Simulation summary

| compound | symmetry | case | functional | remark | result |
|---|---|---|---|---|---|
| intermetallic CaMg$_{2}$Au$_{3}$ | P4/mmm | - | r²SCAN | - | near-Fermi-level density of states (DOS, window half-width ≈ 0.4 eV) 0.356 states/eV per atom; Voigt–Reuss–Hill shear modulus 34.61 GPa; VRH Young's modulus 90.24 GPa; second-order elastic constant C$_{11}$ 103.7 GPa; second-order elastic constant C$_{12}$ 54.97 GPa; second-order elastic constant C$_{13}$ 61.56 GPa |
| intermetallic Nb$_{3}$Au$_{2}$ | I4/mmm | W dopant on a Nb site (next to 2 Au and 12 Nb), dopant: W, 16.7% | HSE12s | - | near-Fermi-level density of states (DOS, window half-width ≈ 0.4 eV) 0.478 states/eV per atom |
| intermetallic Pt$_{4}$Ni$_{3}$Cu$_{9}$ | Amm2 | - | r²SCAN+rVV10 | - | near-Fermi-level density of states (DOS, window half-width ≈ 0.4 eV) 0.589 states/eV per atom; spin polarisation near the Fermi level -38.60 %; largest single-site spin moment (m$_{max}$) 0.876 Bohr magnetons |
| Ni$_{9}$Al$_{2}$Ge (nickel aluminum germanide) | P4/mmm | - | r²SCAN | - | near-Fermi-level density of states (DOS, window half-width ≈ 0.4 eV) 0.594 states/eV per atom; spin polarisation near the Fermi level -45.58 %; largest single-site spin moment (m$_{max}$) 0.361 Bohr magnetons |
| intermetallic Co$_{2}$Pt$_{5}$Ni$_{3}$ | C2/m | - | r²SCAN | - | near-Fermi-level density of states (DOS, window half-width ≈ 0.4 eV) 0.890 states/eV per atom; spin polarisation near the Fermi level -58.64 %; largest single-site spin moment (m$_{max}$) 2.164 Bohr magnetons |
| AlB2-type uranium diboride | - | - | HISS | - | near-Fermi-level density of states (DOS, window half-width ≈ 0.4 eV) 0.380 states/eV per atom |
| intermetallic Ir$_{2}$ZnGa | Fm$\bar{3}$m | - | HSE12s | doubtful | near-Fermi-level density of states (DOS, window half-width ≈ 0.4 eV) 0.214 states/eV per atom |
| Cu4GaGe | Imma | - | BEEF-vdW | - | near-Fermi-level density of states (DOS, window half-width ≈ 0.4 eV) 0.247 states/eV per atom |
| ZrNi$_{6}$Si$_{4}$ (zirconium nickel silicide) | P$\bar{6}$m2 | - | BEEF-vdW | - | near-Fermi-level density of states (DOS, window half-width ≈ 0.4 eV) 0.523 states/eV per atom |
| intermetallic Sr$_{3}$Ga$_{8}$ | C2/m | - | vdW-DF-cx | - | near-Fermi-level density of states (DOS, window half-width ≈ 0.4 eV) 0.379 states/eV per atom |
| CsCl-type SmTl | - | neutral Sm vacancy, 32-site supercell | r²SCAN | doubtful: the cell isn't fully relaxed | near-Fermi-level density of states (DOS, window half-width ≈ 0.4 eV) 2.125 states/eV per atom; spin polarisation near the Fermi level 52.39 %; total spin moment per cell 82.19 Bohr magnetons; largest single-site spin moment (m$_{max}$) 5.784 Bohr magnetons |
| La$_{4}$SiAs$_{2}$Se | P2/m | Bi dopant on a Si site, substitution level 1/4 | HSE06 | doubtful: the average over energy may be far from the value at the Fermi level itself, and can even change the other way | near-Fermi-level density of states (DOS, window half-width ≈ 0.4 eV) 0.160 states/eV per atom |
| Zr3S3Se2Te | P3m1 | P substituting for Se (site 2 of 2), 7.14% P | rVV10 | - | near-Fermi-level density of states (DOS, window half-width ≈ 0.4 eV) 0.256 states/eV per atom |
| MnCo3Se4 | P-43m | Cu substituting for Mn, 1 in 4 | r²SCAN | doubtful | near-Fermi-level density of states (DOS, window half-width ≈ 0.4 eV) 0.600 states/eV per atom; spin polarisation near the Fermi level 32.82 %; total spin moment per cell 6.445 Bohr magnetons; largest single-site spin moment (m$_{max}$) 2.386 Bohr magnetons |
| intermetallic SrPtZn | P$\bar{6}$m2 | Ni dopant on a Zn site, substitution level 1/8 | GAM | - | near-Fermi-level density of states (DOS, window half-width ≈ 0.4 eV) 0.491 states/eV per atom |
| intermetallic LaRuSn$_{3}$ | I4mm | In dopant on a Sn site (6-fold site), substitution level 1/15 | r²SCAN+rVV10 | - | near-Fermi-level density of states (DOS, window half-width ≈ 0.4 eV) 0.431 states/eV per atom |
| HfZr$_{4}$CN$_{4}$ | I4mm | - | PBEsol | doubtful | near-Fermi-level density of states (DOS, window half-width ≈ 0.4 eV) 0.277 states/eV per atom |
| YScSe$_{2}$ (yttrium scandium selenide) | R3m | - | PBEsol | - | near-Fermi-level density of states (DOS, window half-width ≈ 0.4 eV) 0.452 states/eV per atom |
| PtNi$_{2}$B (platinum nickel boride) | Cmcm | neutral Pt antisite on the B site, 24-site supercell | r²SCAN | - | near-Fermi-level density of states (DOS, window half-width ≈ 0.4 eV) 0.856 states/eV per atom |
| Ir$_{3}$NiB$_{3}$ (iridium nickel boride) | R$\bar{3}$ | neutral Ni antisite on the Ir site, 28-site supercell | LDA | - | near-Fermi-level density of states (DOS, window half-width ≈ 0.4 eV) 0.376 states/eV per atom |
| ScAgZn2 | F-43m | Mg substituting for Ag, 1 in 8 | HSE06 | - | near-Fermi-level density of states (DOS, window half-width ≈ 0.4 eV) 0.325 states/eV per atom |
| MgTi2Ir2Co2Al | P-4m2 | neutral Co-on-Mg antisite, 32-atom cell | r²SCAN | - | near-Fermi-level density of states (DOS, window half-width ≈ 0.4 eV) 0.353 states/eV per atom; spin polarisation near the Fermi level 45.40 %; total spin moment per cell 7.018 Bohr magnetons; largest single-site spin moment (m$_{max}$) 2.009 Bohr magnetons |
| La$_{2}$Y$_{3}$ScTe$_{6}$ (lanthanum yttrium scandium telluride) | P$\bar{1}$ | neutral Sc antisite on the Y site (site 2 of 2), 36-site supercell | r²SCAN+SOC | - | near-Fermi-level density of states (DOS, window half-width ≈ 0.4 eV) 0.705 states/eV per atom |
| ordered LaAl$_{0.25}$Ga$_{0.75}$ | C2/m | - | LDA | - | near-Fermi-level density of states (DOS, window half-width ≈ 0.4 eV) 0.636 states/eV per atom |